HSE06-D3(BJ)//r²SCAN+rVV10 run on β-Si₃N₄(0001) terminated with 6.0 NH₂/nm² and 6.0 NH/nm², etch step (*N)2(*NH)Si(NH2) + HF(g) → (*N)(*NH)SiF(NH2) + *NH (HF breaking the Si-N back bond (to *N), with a neighbouring group of the surface as the proton's relay), 1.50 nm² cell (remark: r2SCAN+rVV10 missed its lab check on barriers) finished: E_a from the adsorbed state = 2.09 eV, E_TS − E_separated reactants = 1.38 eV
RPBE//r²SCAN+rVV10 run on hydrogen-covered silicon (001) 2×1 surface, reaction SnH4(g) + H* → SnH3* + H2(g) (exchange with a surface group; the molecule's Sn atom gives one of its own H atoms to the leaving group, and takes the surface's) at a surface Si atom, 2.36 nm² cell (remark: not checked against measurements) finished: E_a from the adsorbed state = 1.88 eV, E_TS − E(separated reactants) = 2.10 eV, ΔE‡_rev (adsorbed products) = 2.32 eV, overall energy barrier including desorption (largest rise from any state to a later one) = 2.10 eV
ωB97M-V//r²SCAN+rVV10 run on hydroxylated (101) surface of α-cristobalite SiO₂, 4.9 OH nm⁻², all single silanols, reaction O-WF5* + H2O + H2O → O-WF4(OH)* + HF + H2O (co-reactant's ligand exchange; following O-H* + WF6 → O-WF5* + HF; the grafted W is bonded to one O of the surface), 1.63 nm² cell (remark: r2SCAN+rVV10 missed its lab check on barriers) finished: E_a from the adsorbed state = 0.88 eV, E_TS − E(separated reactants) = -0.41 eV, ΔE‡_rev (adsorbed products) = 0.78 eV, overall energy barrier including desorption (largest rise from any state to a later one) = 1.36 eV
r²SCAN+rVV10 run on vitreous Na₂Si₂O₅, reaction Si-O + H2O → Si-OH + H-O of one molecule with one Si-O bond, at one 1.58 Å bond picked as typical, with the attacked Si bonded to 4 O, and the leaving O to 1 Si and 3 Na at angles of 92°, 108° and 132° to the bond (remark: barely checked against measurements; a learned potential made the glass; other bonds change too; probably about 0.2 eV too low, to judge by coupled cluster on molecules; the search is unsure in glasses with a metal; includes the molecule's move from another atom, where it may react more easily; the attacked bond doesn't fully break) finished: transition-state energy above the molecule's lowest state beside the bond = 0.87 eV
rev-vdW-DF2//r²SCAN+rVV10 run on Mo (110), bare, reaction [C4H4N]* + MoO2Cl2 → Cl* + [C4H4N]MoO2Cl* at a full inhibitor layer of pyrrole (bound by pyrrole → C4H4N* + ½ H2; 4.6 per nm²), 1.54 nm² cell (remark: not checked against measurements; from a constrained structure, not a true saddle; the adsorbed precursor is ionized, so this holds only at about one per cell) finished: activation barrier relative to the adsorbed state = 0.88 eV
rev-vdW-DF2//r²SCAN+rVV10 run on F-covered Si₀.₅Ge₀.₅(100) surface (2×1, 1 F on each dimer atom), etch step (*Ge)(*GeF)(*Si)SiF + HF(g) → (*Ge)(*GeF)SiF2 + *SiH (HF breaking the Si-Si back bond), at the Si that starts bonded to F at 1.59, Si at 2.35, Ge at 2.39 and Ge at 2.47 Å, whose 2.35 Å bond breaks, 1.22 nm² cell (remark: r2SCAN+rVV10 missed its lab check on barriers; one random arrangement of the alloy) finished: E_a (from the adsorbed state) = 1.60 eV, energy of the transition state with respect to the infinitely separated reactants = 1.08 eV, ΔE‡_rev = 1.86 eV
r²SCAN+rVV10 run on AlN(10-10), with one OH on each top Al and one H on each top N, etch step *Al + *OH + HBr(g) → *Al-Br + H2O(g) (HBr turning OH into H2O), 0.93 nm² cell (remark: not checked against measurements; a barrierless path may exist; a higher saddle may lie on the way; the saddle covers only a later part of the step; the surface is metastable, as it has a lower form) finished: activation energy relative to the start of the reaction path = 0.81 eV, energy of the transition state with respect to the infinitely separated reactants = -0.09 eV
optB88-vdW//r²SCAN+rVV10 run on bare TiN(100), reaction [CH3O]* + Ru(EtCp)2 → EtCp* + [CH3O]Ru(EtCp) (Ru(EtCp)2 = bis(ethylcyclopentadienyl)ruthenium) at a full inhibitor layer of trimethoxy(propyl)silane (bound by Si(nPr)(OMe)3 → SiC5H13O2* + CH3O*; 1.7 per nm²), 1.78 nm² cell (remark: not checked against measurements; from a constrained structure, not a true saddle; its electronic state is in doubt) finished: activation barrier relative to the adsorbed state = 6.09 eV
ωB97M-V//r²SCAN+rVV10 run on Ge(100)-(2×1), with one H on each dimer atom, reaction Ge-H* + PH3 → Ge-PH2* + H2, 1.28 nm² cell (remark: r2SCAN+rVV10 missed its lab check on barriers) finished: activation barrier relative to the adsorbed state = 2.62 eV, energy of the transition state with respect to the separated reactants = 2.32 eV
r²SCAN+rVV10 run on 4H-polytype SiC(000-1) otherwise covered by H, reaction H(g) + CH3* → CH2* + H2(g) (abstraction by a radical) at a surface C atom, a neighbouring C bears H, 0.98 nm² cell (remark: this method missed its lab check on barriers) finished: E_a from the adsorbed state = 0.11 eV, E_TS − E(separated reactants) = 0.02 eV, ΔE‡_rev (adsorbed products) = 0.51 eV, overall energy barrier including desorption (largest rise from any state to a later one) = 0.11 eV
r²SCAN+rVV10 run on W (110), bare, reaction HfCp(NMe2)3 → Hf(NMe2)3* + C5H5* (HfCp(NMe2)3 = (cyclopentadienyl)tris(dimethylamido)hafnium), 1.13 nm² cell (remark: this method missed its lab check on barriers; a higher saddle may lie on the way; crowded by its periodic images; the adsorbed molecule has a nearly broken bond; the saddle may be that of another motion) finished: activation barrier relative to the adsorbed state = 1.39 eV
ωB97M-V//r²SCAN+rVV10 run on amorphous Al₂O₃ film surface carrying 7.2 fluorine atoms per nm², ligand transfer F* + Hhfac → hfac* + HF, which hands hfac to a top Al atom (originally bonded to 2 O and 2 F), 1.11 nm² cell (remark: r2SCAN+rVV10 missed its lab check on barriers; a lower path may exist; one patch of a glass that a learned potential made; the barrier may be largely the molecule's release from another site; the surface is metastable, as it has a lower form) finished: E_a from the adsorbed state = 1.23 eV, E_TS − E_separated reactants = -0.16 eV, barrier for the reverse step, starting from the adsorbed products = 0.46 eV
PBE0-D3(BJ) on r²SCAN+rVV10 geometries run on B- and P-doped silica glass with B:P:Si = 3:2:14 (simulated as Si₂₈B₆P₄O₇₅), reaction P-O + NH3 → P-NH2 + H-O of one molecule with one P-O bond, at one 1.57 Å bond picked as typical, with the attacked P bonded to 4 O, and the leaving O to 1 P and 1 Si at an angle of 138° to the bond (remark: barely checked against measurements; the glass is a bond-switching model; other bonds change too; probably about 0.2 eV too low, to judge by coupled cluster on molecules; the highest of 2 saddles; the H passes by way of another atom; includes the molecule's move from another atom, where it may react more easily; a higher saddle may lie on the way) finished: transition-state energy above the molecule's lowest state beside the bond = 1.96 eV
rev-vdW-DF2//r²SCAN+rVV10 run on a-Si₂N₂O with NH₂, OH and NH surface densities of 1.7, 3.4 and 3.4 nm⁻², reaction N-H* + Si2H6 → N-SiH2(SiH3)* + H2, 1.18 nm² cell (remark: r2SCAN+rVV10 missed its lab check on barriers; its edge-sharing tetrahedra may be unusually reactive; one patch of a glass that a learned potential made; the slab has a lower form) finished: activation barrier relative to the adsorbed state = 1.48 eV, energy of the transition state with respect to the separated reactants = 1.06 eV
ωB97M-V//r²SCAN+rVV10 run on H-covered In₀.₅Ga₀.₅P(001)-2×2, reaction In(CH3)3(g) + H* → In(CH3)2* + CH4(g) (exchange with a surface group; the molecule's C atom bonds to the surface group's H atom, and the rest of the molecule stays on the surface) at a surface P atom, one H on each dimer, 1.28 nm² cell (remark: not checked against measurements; one random arrangement of the alloy) finished: E_a from the adsorbed state = 1.12 eV, E_TS − E(separated reactants) = 0.05 eV, ΔE‡_rev (adsorbed products) = 1.53 eV, overall energy barrier including desorption (largest rise from any state to a later one) = 1.12 eV
r²SCAN on r²SCAN+rVV10 geometries run on a-Si:H with C_H = 10 at.% (simulation cell: H₁₂Si₁₀₈), reaction Si-Si + HF → Si-F + H-Si of one molecule with one Si-Si bond, at the bond with the lowest transition state found (remark: barely checked against measurements; a learned potential made the glass; probably about 0.2 eV too low, to judge by coupled cluster on molecules) finished: transition-state energy above the molecule's lowest state beside the bond = 0.29 eV
RPBE//r²SCAN+rVV10 run on clean Si(001)-2×1 with −1.5% in-plane biaxial strain, reaction In (second layer) + Si (top layer) → In (top layer) + Si (second layer) (direct exchange between the top two layers; the two bonded atoms swap places directly, with no adatom or vacancy to help), 2.29 nm² cell (remark: not checked against measurements; the surface rearranged as it relaxed) finished: reaction barrier = 0.53 eV
r²SCAN+rVV10 run on amorphous HfO2 with 6.7 OH per nm², reaction Hf(MeCp)2Me(OMe) → Hf(MeCp)2(OMe)* + Me* (Hf(MeCp)2Me(OMe) = methoxo(methyl)bis(methylcyclopentadienyl)hafnium), 1.19 nm² cell (remark: this method missed its lab check on barriers; a lower path may exist; one patch of a glass that a learned potential made; other bonds change too) finished: activation barrier relative to the adsorbed state = 1.59 eV, energy of the transition state with respect to the separated reactants = 0.04 eV
RPBE//r²SCAN+rVV10 run on H-covered Si(001)-2×1, with one P atom just under the site, reaction Si2H6(g) + H* → SiH3* + SiH4(g) (exchange with a surface group; the molecule's Si atom gives one of its own H atoms to the leaving group, and takes the surface's) at a surface Si atom, 2.36 nm² cell (remark: not checked against measurements) finished: E_a from the adsorbed state = 1.56 eV, E_TS − E(separated reactants) = 1.96 eV, ΔE‡_rev (adsorbed products) = 1.85 eV, overall energy barrier including desorption (largest rise from any state to a later one) = 1.96 eV
RPBE//r²SCAN+rVV10 run on bare WC(0001), ending in W, reaction SiMe3(NMe2) → C5H14NSi* + H* (by C-H scission; SiMe3(NMe2) = (dimethylamino)trimethylsilane), 0.88 nm² cell (remark: r2SCAN+rVV10 missed its lab check on barriers; a lower, reacted state exists) finished: activation barrier relative to the adsorbed state = 0.54 eV
r²SCAN on r²SCAN+rVV10 geometries run on vitreous CaMgSi₂O₆, reaction Mg-O + H2O → Mg-OH + H-O of one molecule with one Mg-O bond, at the bond with the lowest transition state found (remark: barely checked against measurements; a learned potential made the glass; probably about 0.2 eV too low, to judge by coupled cluster on molecules; the search is unsure in glasses with a metal; the molecule may have easier ways to react; the attacked bond doesn't fully break; includes the molecule's move from another atom, where it may react more easily) finished: transition-state energy above the molecule's lowest state beside the bond = 0.32 eV
rev-vdW-DF2//r²SCAN+rVV10 run on clean Ge(001)-(2×1) apart from the reaction site, reaction H* + H* → H2(g) (recombinative desorption) at the two atoms of one dimer (Ge-H and Sn-H), 2.56 nm² cell (remark: r2SCAN+rVV10 missed its lab check on barriers; the surface rearranged as it relaxed) finished: reaction barrier = 1.29 eV, ΔE‡_rev (adsorbed products) = 0.89 eV